DFT results

We ran r²SCAN on HSE06 geometries on Li on Mg's site next to a vacancy of Mg in MgO in Fm-3m (charge 0, spin 1/2, about C2v symmetry) and found that its sum of Li atomic spin populations is 0.01 electrons, its sum of Mg atomic spin populations is -0.01 electrons and its sum of O atomic spin populations is 1.00 electrons.

We ran DD-PBE0 on HSE06 geometries on Pt on Si's site next to interstitial Li in diamond cubic Si in Fd-3m (charge -1, spin 1, about Cs symmetry) (remark: the ground state is unsure; sensitive to the k-mesh) and found that its sum of Li atomic spin populations is 0.04 electrons, its sum of Pt atomic spin populations is 0.44 electrons and its sum of Si atomic spin populations is 1.52 electrons.

When nitrogen at the oxygen position adjacent to interstitial lithium in wurtzite zinc(II) oxide in P6₃mc, No. 186 (charge state +1, total spin 1/2, point group approx. Cs) is calculated with DFT-HSE06, the sum of Li atomic spin populations is 0.00 electrons, the sum of N atomic spin populations is 0.73 electrons, the sum of O atomic spin populations is 0.16 electrons and the sum of Zn atomic spin populations is 0.10 electrons.